Calculated properties

- MoCoPt2 (P63/mmc): DFT (r2SCAN) energy of formation -0.01 eV per atom
- In2AlO4 (R-3m): DFT (r2SCAN) energy of formation -2.19 eV per atom
- TiZrO3 (P2_1): r2SCAN+U energy of formation -3.29 eV per atom
- La2Co3NiB4 (C222): DFT (r2SCAN) energy of formation -0.44 eV per atom
- Ba3Sb2P4 (P2_1): DFT (r2SCAN) energy of formation -0.93 eV per atom
- PbSnO4 (P2/c): DFT (r2SCAN) energy of formation -1.39 eV per atom
- Ag4ZrAs3 (Cmcm): r2SCAN+rVV10 energy of formation -0.25 eV per atom
- TiGeO4 (I4_1/a): DFT (r2SCAN) energy of formation -2.46 eV per atom
- NbMg (R-3m): DFT (r2SCAN) energy of formation 0.31 eV per atom
- SnAlAsO4 (P4_2/m): r2SCAN+rVV10 energy of formation -2.07 eV per atom
- MgSe2 (R-3m): r2SCAN+rVV10 energy of formation -0.87 eV per atom
- RuSnPd2Te6 (P2_1/c), no spin: r2SCAN+rVV10 energy of formation -0.33 eV per atom
- CoNi2MgO6 (R3): r2SCAN+U energy of formation -1.36 eV per atom
- Co2Ca3O5 (C2): r2SCAN+U energy of formation -2.38 eV per atom
- HfInGa2 (Cmcm): DFT (r2SCAN) energy of formation -0.36 eV per atom
- Ru2Co4MnB5 (P-3m1): DFT (r2SCAN) energy of formation -0.03 eV per atom